Task: estimate the DFT-r2SCAN result for a (010) slab of SrZnSn₂ (P2₁/m) (t_film = 13.5 Å).
Answer: mean nearest-neighbour distance 2.857 angstrom, film thickness measured between the outermost atomic centers 12.02 angstrom and separation of the closest pair of atoms 2.612 angstrom

Q: What does DFT-HSE06 give for the (101) surface of Zr4RuRh (P4/mmm) (6.2 Å film)?
A: The N(E) within ~0.2 eV of E_F is 0.644 states/eV per atom.